Computed values

compound & symmetry & system & method & remark & result \\
\hline
GaGe2Sb & I-42d & - & SCAN+rVV10 & - & calculated band gap 0.00 eV \\
Ca2BiI & R-3m & - & HISS+SOC & - & calculated smallest direct gap 1.291 eV \\
KIrS2 & R-3m & - & LDA+SOC & - & electron effective mass 0.41 electron masses \\
Cu3Pt & No. 65 & - & LDA & - & density of states within about 0.2 eV of the Fermi level 0.339 states/eV per atom; mean Fermi velocity 6.828 10⁵ m/s \\
Ge5Si & No. 119 & under biaxial strain of +1.6% in the (001) plane, other dimensions fixed & rSCAN & - & energy relative to the unstrained cell 6.363 meV/atom; mean in-plane stress, positive in tension 2.699 GPa \\
Bi2Cl2STe & No. 156 & ε_[0001] = -1%, uniaxial & LDA & - & volume 28.4 Å³ per atom \\
As2B3InSb2 & No. 38 & under biaxial strain of -4.5% in the (001) plane, other dimensions fixed & PBEsol & - & lowest optical phonon at the zone centre (negative if imaginary) 18.38 cm⁻¹ \\
GeIn2MgO6 & No. 146 & - & HSE06 & - & calculated band gap 3.77 eV \\
MgO5TiZr & No. 36 & at 8 GPa & PBEsol & without LO-TO splitting & highest zone-center phonon 782 cm⁻¹ \\
MoNb7 & No. 139 & - & GFN1-xTB (tight binding) & - & volume 18.6 Å³ per atom \\
CTaV2 & No. 63 & - & SevenNet-l3i5 (machine-learned potential) & - & shear modulus (Hill average) 67.92 GPa; Young's modulus (Hill average) 186.1 GPa; Poisson's ratio (Hill average) 0.370; longitudinal speed of sound in a polycrystal 5.618 km/s; transverse speed of sound in a polycrystal 2.554 km/s; elastic Debye temperature 377.0 K \\
BiIn2Sb & No. 122 & - & PBEsol & without LO-TO splitting & highest zone-center phonon 169 cm⁻¹ \\
Ga3In2P3Se2Te & No. 25 & - & MS0 & doubtful: so small a gap may close between the k-points & calculated band gap 0.02 eV \\
Fe3GeRh4 & No. 123 & at 8 GPa & r²SCAN & - & volume 13.0 Å³ per atom \\
Zr3TiS8 & R-3m & - & LDA & - & formation energy -1.62 eV per atom \\
CuGaHg2S4 & No. 82 & - & r²SCAN & without LO-TO splitting & highest zone-center phonon 338 cm⁻¹ \\
Cd3Mg3S2Se4 & No. 156 & - & r²SCAN & - & lowest optical phonon at the zone centre (negative if imaginary) 25.16 cm⁻¹; mean lattice thermal conductivity at 300 K 7.436 W/(m K); lattice thermal conductivity across the c axis at 300 K 8.847 W/(m K); mean lattice thermal conductivity at 300 K with a single isotope of each element 7.718 W/(m K) \\
chalcopyrite InLiTe2 & No. 122 & - & r²SCAN & - & lowest optical phonon at the zone centre (negative if imaginary) 45.92 cm⁻¹; mean electronic relative permittivity 6.387; long-wavelength refractive index (mean over directions) 2.527 \\
Bi2Sc3Se & No. 12 & - & WC & - & density of states within about 0.4 eV of the Fermi level 0.468 states/eV per atom \\
CdAl2SeTe3 & P1 & - & r²SCAN & - & electron effective mass 0.21 electron masses \\
ordered Ga0.4Al0.6N & No. 160 & at 2 GPa & r²SCAN & - & change in volume -0.957 % \\
CoCu2In2 & No. 156 & at 16 GPa & HSE06 & doubtful & volume 14.9 Å³ per atom \\
Br2ClK & No. 166 & - & HSE06 & - & calculated band gap 3.28 eV \\
Au3Cd2Si & No. 166 & - & LDA & without LO-TO splitting & highest zone-center phonon 367 cm⁻¹ \\
CaNiSi & No. 129 & - & PBEsol+DMFT & - & largest lasting moment of a d shell in the paramagnet 0.052 μB; largest instantaneous moment of a d shell 0.957 μB; mass enhancement of the quasiparticles 1.129 \\
Ba2CrO6Sb & No. 12 & cell parameters taken from Sr2CrSbO6 & HISS & - & largest spin moment on one atom 2.574 μB \\
ordered Ga0.5Al0.5As0.75Sb0.25 & No. 35 & - & HLE17 & - & electron effective mass 0.07 electron masses \\
F6Fr2GaNa & No. 225 & cell parameters taken from Fr2NaInF6 & PET-MAD-S 1.6 (machine-learned potential) & - & lowest optical phonon at the zone centre (negative if imaginary) -46.59 cm⁻¹ \\
O6PbSc2Sn & No. 146 & under biaxial strain of +3% in the (0001) plane, other dimensions fixed & HSE06 & - & lowest optical phonon at the zone centre (negative if imaginary) 64.93 cm⁻¹ \\
Ge3PbSi3Sn & No. 6 & - & r2SCAN+SOC & - & density of states within about 0.4 eV of the Fermi level 0.063 states/eV per atom; energy of mixing from Sn2Ge3Si3 and Pb2Ge3Si3 in the Pm structure -0.351 meV/atom \\
Nb2Pt & No. 140 & biaxial ε∥ = -0.8%, (001) plane & PET-MAD-S 1.6 (machine-learned potential) & without LO-TO splitting & highest zone-center phonon 263 cm⁻¹ \\
C3Lu2N6 & No. 155 & - & BLYP & - & calculated band gap 3.64 eV \\